Within harmonic transition-state theory on rev-vdW-DF2, CCHCCHCHO(ads) → CCHCCHCO(ads) + H(ads) on the Ru(0001) surface (remark: this method missed its lab check on barriers) is found to have a log10 of the forward rate constant in s⁻¹ at 200 °C of 12.6, a log10 of the forward rate constant in s⁻¹ at 300 °C of 12.6, a log10 of the forward rate constant in s⁻¹ at 400 °C of 12.7 and a common logarithm of the rate constant of the back reaction in s⁻¹ per site, at 300 °C and unit coverages of 8.4.
Within harmonic transition-state theory on RPBE//rev-vdW-DF2, MoOBr$_2$(ads) → MoBr$_2$(ads) + O(ads) on the Mo(111) surface is found to have a log10 of the forward rate constant in s⁻¹ at 200 °C of 7.4, a log10 of the forward rate constant in s⁻¹ at 300 °C of 8.4, a log10 of the forward rate constant in s⁻¹ at 400 °C of 9.1 and a common logarithm of the rate constant of the back reaction in s⁻¹ per site, at 300 °C and unit coverages of 8.4.